A (0 0 1) slab of tetragonal LuNaO2 (space group I41/amd, No. 141) (film thickness 10.1 Å) was studied in PW91, where its ionization potential equals 4.3 eV.